DFT results

Calculations on a defect pair of an Al substitutional on Ga and a Li substitutional on Ga in gallium mononitride (charge 0, spin 1, about C1 symmetry, nucleus: N with 3 Ga at 1.89 to 1.91 Å and 1 Li at 1.92 Å, 3.4 Å from the atom with the most spin) with r²SCAN on HSE06 geometries (remark: in a test radical the isotropic part was over 25% off the all-electron value) yield an a_iso(¹⁴N) of 4.13 MHz and a ¹⁴N anisotropic hyperfine constant b (A∥ = a + 2b) of 2.11 MHz. With DD-PBE0 on HSE06 geometries, we obtain for a defect pair of an Al substitutional on La and an O vacancy in hexagonal lanthanum(III) oxide (P3̄m1, trigonal) (charge -2, spin 1, on the O site with 4 La at a mean 2.39 Å, about C1 symmetry, nucleus: La with 6 O at 2.38 to 2.84 Å, with the most spin) (remark: hardly checked against measurements for such a metal; the ground state is unsure; probably depends on the cell's size; the orbital term is left out, and may be large; the isotropic part lacks core polarization) an isotropic HFCC for lanthanum-139 of 36.5 MHz and an anisotropic ¹³⁹La hyperfine coupling constant b (A∥ = a + 2b) of 7.16 MHz. With r²SCAN+rVV10 with PBEsol's Born charges and ε∞, we obtain for KNbO₃ (perovskite) ((110) film strained biaxially by +2%, Cm symmetry, apc ≤ bpc, monodomain, 0 K, clamped lattice) (remark: this method missed its lab check; functionals give different space groups; the cell is polar, so this may be a frozen ferroelectric's response; one mode may be slightly unstable; r2SCAN+rVV10 missed a lab check of how strain shifts anatase's soft mode) an out-of-plane induced polarization at 1 MV/cm (softer sense) of 3.68 μC cm⁻² and an energy density ∫E dP on charging to 1 MV/cm in the softer of the two out-of-plane directions of 1.86 J/cm³. With r2SCAN, we obtain for a defect pair of a Mg substitutional on In and a Zr substitutional on In in bixbyite indium sesquioxide (Ia3̄, cubic) (most stable geometry for each charge state) (remark: not checked against measurements) a lowest principal value of the force dipole tensor at defect charge q = 0 (positive when it dilates the crystal) of -6.5 eV, a second-largest principal component of the elastic dipole tensor for charge state 0 (positive if the defect expands the lattice) of -5.8 eV and a largest principal value of the elastic dipole tensor in charge state 0 (positive for lattice expansion) of -5.2 eV. With DD-r²SCAN, we obtain for a defect pair of a substitutional In impurity and a substitutional Te impurity in elemental silicon (net spin moment: 0 μB for charge +1, 1 μB for charge 0) (remark: depends on the cell's size; from an extrapolated curve; such barriers missed their lab check, and real ones can be far lower) an electron capture barrier Eb (classical, CCD, initial charge state q = +1) of 0.12 eV. With transition-state theory on RPBE//r²SCAN+rVV10, we obtain for the reaction O-H* + SiH3Cl → O-SiH3* + HCl (first ligand exchange) on amorphous SiO2 with 4.1 OH per nm² (1.45 nm² cell) (remark: r2SCAN+rVV10 missed its lab check on barriers; one patch of a glass that a learned potential made) a log10(r/s⁻¹) per free site from the gas at 1 Torr and 100 °C of -16.4, a log10(r/s⁻¹) per free site from the gas at 1 Torr and 200 °C of -12.7, a log10(r/s⁻¹) per free site from the gas at 1 Torr and 300 °C of -10.3 and a log10(r/s⁻¹) per free site from the gas at 1 Torr and 400 °C of -8.6. With HSE06-D3(BJ)//r²SCAN+rVV10 with a ωB97M-V cluster correction, we obtain for the etch step (*Ge)SiF3 + HCl(g) → *GeH + SiClF3(g) (HCl breaking the last Si-Ge back bond) on Ge(111) with a single hydrogen atom chemisorbed on each first-layer germanium atom (1.25 nm² surface cell) (remark: not checked against measurements) an adsorption energy of the pre-reaction complex (negative if exothermic) of -0.20 eV, a reaction energy ΔEr (free reactants → free products) of -0.51 eV, an energy of reaction from infinitely separated reactants to surface-bound products prior to desorption of -0.74 eV and a desorption energy E_des of the volatile product of 0.23 eV. Calculations on the reaction Hf* + 4 F* + DME(g) → Hf vacancy + HfF4(DME)(g) (DME = 1,2-dimethoxyethane) at a top Hf atom (originally bonded to 6 F; already out on the surface, 6.3 Å from its lattice site) on F-covered monoclinic HfO₂(1̄11), 18.3 F atoms/nm² (reconstructed surface, 1.31 nm² cell) with rev-vdW-DF2//r²SCAN+rVV10 (remark: not checked against measurements; the surface has many rebuilt forms, and lower ones may exist; the surface is metastable, as it has a lower form) yield an overall reaction energy, normalized per atom removed of 0.79 eV. With HSE06-D3(BJ)//r²SCAN+rVV10, we obtain for a neutral S atom on Si's site in H-covered Si(001)-2×1, strained by +3.0% in its plane (2.51 nm² surface cell) (remark: r2SCAN+rVV10 missed its lab check; its electronic state is in doubt; may include the trapping of the dopant's carrier; the dopant has lost some of that site's bonds) a ΔE(9→6), negative when favorable of -0.15 eV. With ωB97X-D3(BJ), we obtain for the prereaction complex for the ligand exchange MoH(O)₂Cl(g) + AlH₃(g) → MoH₂(O)₂(g) + AlH₂Cl(g) (calculated as a singlet) a d(Mo–Cl) for the bond broken by the reaction of 2.24 angstrom, a Mayer bond order of the Mo–Cl bond broken in the reaction of 1.07, a d(Al–H) for the bond broken by the reaction of 1.72 angstrom, a Mayer bond order of the Al–H bond broken in the reaction of 0.50, a distance between the Mo and H atoms that become bonded in the reaction of 2.02 angstrom and a Mo-H Mayer bond order (bond formed by the reaction) of 0.41. Calculations on the gas-phase dissociation MoO(NMe2)2⁺ → MoO(NMe2) + NMe2⁺ (rearranged) with ωB97M-V//ωB97X-D3(BJ) (remark: not checked against measurements) yield a reaction energy for dissociation at 0 K of 2.69 eV. Calculations on the band of the O-C stretch of CH bonded to two C and O (mixed with the C-C stretch of CH3 bonded to C; rock of CH3 bonded to C; one mode per cell) at the reacting site after the step AlMe2(OiPr) → AlMe(OiPr)* + Me* on bare ruthenium (0001) substrate (cell area 1.0 nm²) with PBEsol (remark: the product may have lower forms) yield an average length of the stretching bonds of 1.437 angstrom. Calculations on the recoil ejection of F from the surface of a-HfO₂ carrying 6.7 OH nm⁻², 3.3 nm⁻² of which were then replaced by F (outward normal impulse on the fluorine atom, bound to the surface via 2 hafnium neighbors and recessed 1.93 Å from the highest atom, 1.19 nm² simulation cell at 0 K) with r2SCAN (remark: not checked against measurements; a learned potential made the glass) yield a rigid dissociation energy for loss of neutral F (no atoms relaxed) of 7.63 eV. Calculations on a C atom (in C2H3O; bonded to 3 H and C) of reacted acetic acid (split into C2H3O (on O and Pt) and OH (on Pt)) on O-covered Pt(111) (0.25 ML, fcc sites, 2×2) (coverage = 0.94/nm2) with RPBE ΔSCF on r²SCAN+rVV10 geometries (remark: not checked against measurements; other products may be lower) yield an EB(C 1s) + Φ(adsorbate-free surface) − EB(C 1s, C bonded to 3 H and C in AcOH gas) of -1.47 eV. With r2SCAN, we obtain for a defect pair of a B substitutional on Be and a F substitutional on O in α-beryllium monoxide (charge 0, atom: B with 3 O at 1.45 to 1.62 Å and 2 Be at 1.88 to 1.97 Å, part of the defect) a ground-state Bader charge of B of 0.86 e. Calculations on a Bi substitutional on Y in cubic yttrium(III) oxide (Ia3̄, cubic) (net charge +2, on the yttrium lattice site with 6 Y–O bonds of 2.28 Å) with r2SCAN yield a 6-atom average of the O net atomic charge (Bader) at 2.1 Å from the defect center of -1.32 e, a 6-atom average of the Y net atomic charge (Bader) at 3.6 Å from the defect center of 2.20 e and a 3-atom average of the Y net atomic charge (Bader) at 4.0 Å from the defect center of 2.20 e.